Task: estimate the RPBE//rev-vdW-DF2 result for the reaction Ni(iPr-dad)* → Ni(CH3CH(CH2)NCHCHNCH(CH3)CH3)* + H* on Ni-terminated δ-Ni2Si(100) (axes b < a < c) (iPr-dad: 1,4-diisopropyl-1,4-diazabutadiene) (remark: this method puts whole depositions too far uphill).
Answer: Δ$_{r}$E for separately adsorbed species 0.94 eV

Q: What does DFT (PBEsol) give for charge-compensated Ba-doped tetragonal ZrO$_{2}$ (P42/nmc) with Ba on 3.12% of cation sites and vacancies on 1.56% of O sites (coherent with the (111) plane of the polar phase at +3% biaxial strain, in its own most stable orientation, one SQS supercell (Zr$_{31}$BaO$_{63}$)) (remark: the same calculation in r2SCAN+rVV10 missed its lab check; the tetragonal cell is distorted, and is tetragonal only on average; linear only in small fields)?
A: The mean strain-clamped static permittivity, electronic plus ionic is 27.7, the static relative permittivity perpendicular to the film plane, strain held fixed, 4-fold axis inclined about 55° to the normal is 26.7, the lowest principal low-frequency permittivity at constant strain, electronic plus ionic is 21.6, the intermediate principal value of the clamped static dielectric tensor is 27.3 and the maximum principal static dielectric constant, strain-clamped is 34.3.

Task: estimate the transition-state theory on r2SCAN+rVV10 result for the reaction Si-C + NH3 → Si-NH2 + H-C of one molecule with one Si-C bond in hydrogenated amorphous SiCN with 21 atomic percent hydrogen (simulated as Si$_{46}$N$_{32}$C$_{26}$H$_{28}$) (for a representative 1.91 Å bond between the Si under attack (bound to 2 N, 2 C) and the leaving-group C (bound to 4 Si, at 98°, 118° and 137° to the bond)) (remark: not checked against measurements; the glass is a bond-switching model; this glass's gap and easiest reactions may be those of defects; may be several orders of magnitude too high; no tunnelling or back reaction).
Answer: log₁₀ k (k in s⁻¹, from the reactant complex, 25 °C) -35.4 and log10 of the number of reactions per bond per second at 25 °C when equilibrated with the gas at 1 bar -35.4

Q: What does DFT (PBEsol) give for an O interstitial located at the Sigma 5 (310)[001] symmetric tilt boundary in fluorite NiSi$_{2}$ (1 solute atom per 0.92 nm²) (remark: not checked against measurements)?
A: The segregation energy at the most stable site, relative to an interstitial site in bulk NiSi$_{2}$ (negative = favourable) is -1.59 eV.